Computed values

- barium cerium iodide (BaCeI4) (C2/c, monoclinic): r2SCAN+U electrons per atom (filled shells, Ba 5p) 6.0, band centre from the Fermi level (filled shells, Ba 5p) -15.71 eV, electrons per atom (filled shells, Ce 5d) 1.8, electrons per atom (filled shells, Ce 4f) 1.4, band centre from the Fermi level (filled shells, Ce 4f) -1.01 eV, electrons per atom (filled shells, I 5p) 5.5
- LaYGaAl intermetallic (F-43m, cubic): r2SCAN electrons per atom (filled shells, La 5d) 2.5, band centre from the Fermi level (filled shells, La 5d) -2.16 eV, electrons per atom (filled shells, La 4f) 0.2, band centre from the Fermi level (filled shells, La 4f) -1.08 eV, electrons per atom (filled shells, Y 4d) 1.9, band centre from the Fermi level (filled shells, Y 4d) -1.88 eV